{"compound": "surface reaction RuO3_ads → RuO2_ads + O_ads on Ru(0001) with 3.9 × 10¹⁴ cm⁻² of preadsorbed C", "system": "supercell area of 1.02 nm²", "method": "harmonic transition-state theory on RPBE//rev-vdW-DF2", "remark": "the layer rearranges into a higher form than its reference, and a lower one may exist; the search may have missed a lower arrangement of the layer", "log10 of the site-normalized backward rate constant in s⁻¹ at unit coverages, 300 °C": 5.9}
{"compound": "CH2NH* → CH2N* + H* on C49 TiSi2(021) (Si-terminated, a < c < b setting)", "method": "harmonic transition-state theory on r²SCAN+rVV10//rev-vdW-DF2", "remark": "the same calculation in rev-vdW-DF2 missed its lab check on barriers", "log10 of the site-normalized backward rate constant in s⁻¹ at unit coverages, 300 °C": 2.7, "log₁₀ of the surface reaction probability per collision from the gas phase at 300 °C": 0.0}
{"compound": "Al(CH3)2ClI* + Cu* → Al(CH3)ClI* + Cu(CH3)* on Al-terminated θ-CuAl2(001)", "method": "harmonic transition-state theory on RPBE//rev-vdW-DF2", "remark": "the path may rise further; a lower minimum than the products' lies just after the saddle; only an estimate, as no saddle converged", "log10 of the site-normalized backward rate constant in s⁻¹ at unit coverages, 300 °C": 5.2}
{"compound": "Si2H6* dissociation into SiH3SiH2* + H* on the Rh(111) surface at an acac coverage of 1.9 nm⁻²", "system": "1.57 nm² cell, acac: acetylacetonate", "method": "harmonic transition-state theory on rev-vdW-DF2", "remark": "this method missed its lab check on clean surfaces' barriers; a bond is so stretched that an adsorbate may be little more than its pieces; an adsorbed state may be short-lived; the saddle is mainly another motion than the bond's breaking", "log10 of the site-normalized backward rate constant in s⁻¹ at unit coverages, 300 °C": -27.7}
{"compound": "the reaction SiH3Br* → SiH3* + Br* on Si-terminated tetragonal MoSi2(112)", "method": "harmonic transition-state theory on RPBE//rev-vdW-DF2", "log10 of the site-normalized backward rate constant in s⁻¹ at unit coverages, 300 °C": -2.8, "log₁₀ of the surface reaction probability per collision from the gas phase at 300 °C": -8.4}
{"compound": "elementary step SiHOH* + * → OH* + SiH* on tetragonal WSi2(112) with Si termination", "method": "harmonic transition-state theory on optB88-vdW//rev-vdW-DF2", "remark": "the same calculation in rev-vdW-DF2 missed its lab check on barriers; a lower minimum than the products' lies just after the saddle", "log10 of the site-normalized backward rate constant in s⁻¹ at unit coverages, 300 °C": 6.4}
{"compound": "reaction CoCp2* → Co(Cp)* + (Cp)* on Al/Co-terminated CoAl(110)", "method": "harmonic transition-state theory on optB88-vdW//rev-vdW-DF2", "remark": "the same calculation in rev-vdW-DF2 missed its lab check on barriers; the saddle has no imaginary mode on a rigid slab; DFT didn't follow the whole path", "log10 of the site-normalized backward rate constant in s⁻¹ at unit coverages, 300 °C": -8.8, "log₁₀ of the surface reaction probability per collision from the gas phase at 300 °C": -3.4}
{"compound": "the reaction SiCl3OC(CH3)(CHC(CH3)(O))* → acac* + SiCl3* on Si-terminated MnP-type RhSi(011) (axes b < a < c)", "system": "acac: acetylacetonate", "method": "harmonic transition-state theory on r²SCAN+rVV10//rev-vdW-DF2", "remark": "the same calculation in rev-vdW-DF2 missed its lab check on barriers", "log10 of the site-normalized backward rate constant in s⁻¹ at unit coverages, 300 °C": -3.9, "log₁₀ of the surface reaction probability per collision from the gas phase at 300 °C": -0.3}